Q: What does r²SCAN give for Co substituting for Ru at the Σ5 (210)[001] symmetric tilt grain boundary in CsCl-type RuAl (substituting for Ru 1.6 Å from the boundary plane, one solute atom per 1.19 nm²) (remark: not checked against measurements)?
A: The segregation energy from a substitutional site in bulk RuAl (negative if bound) is -0.07 eV.

Q: What does r²SCAN give for Al on the Ru site at the coincidence interface between RuAl(110) and Ta-terminated TaN(0001) in the WC structure (Ru-site antisite 3.4 Å from the interface, one per 1.51 nm², 6:10 cell match, 24.7° rotation, TaN strain 1.6% and -0.5%) (remark: not checked against measurements; an idealized interface, with no sites tried inside the TaN)?
A: The segregation energy from a substitutional site in bulk RuAl (negative if bound) is 0.39 eV.

Task: estimate the RPBE result for Co substituting for Ru at the RuAl(110)/Ti-terminated TiN(111) coincidence interface (one impurity atom per 1.64 nm², near-coincidence match of 13:21 surface cells, in-plane rotation 11.3°, misfit accommodated by straining TiN 1.7% and -1.2%) (remark: not checked against measurements; an idealized interface, with no sites tried inside the TiN).
Answer: segregation energy from a substitutional site in bulk RuAl (negative if bound) (most stable site) -0.07 eV

Task: estimate the RPBE result for Ni substituting for Al at the coincidence interface of RuAl(110) with O-terminated α-quartz SiO2(0001) (one solute atom per 1.26 nm², matched at 10:6 surface cells, rotated by 0°, SiO2 strained by 1.1% and -1%) (remark: not checked against measurements; an idealized interface, with no sites tried inside the SiO2; the partner has distorted; the host has moments that may be an artifact; the interface was relaxed in a higher electronic state).
Answer: segregation energy from a substitutional site in bulk RuAl (negative if bound) (most stable site) -0.41 eV

Q: What does r²SCAN give for the Si_Ru substitutional defect at the RuAl(110)/Ti(0001) coincidence-lattice interface (substitution on the most open Ru site at one solute atom per 1.26 nm², 10:18 surface-cell supercell, twisted 5.3°, Ti strained by -2.2% and -4.2%) (remark: not checked against measurements; an idealized interface, with no sites tried inside the Ti)?
A: The segregation energy from a substitutional site in bulk RuAl (negative if bound) is 0.30 eV.